Computed values

Task: estimate the r²SCAN+rVV10 result for Na2Ag2SiS4 (space group Fddd).
Answer: E_form -0.80 eV atom⁻¹